{"compound": "Sr₆YRhB₆O₁₈", "space_group": "#148", "method": "harmonic phonons in HSE06 (as a correction to r2SCAN's)", "one-dimensional root-mean-square displacement of strontium at 298 K (HSE06) [Å]": 0.087, "average vibrational frequency of Sr (HSE06) [cm-1]": 133}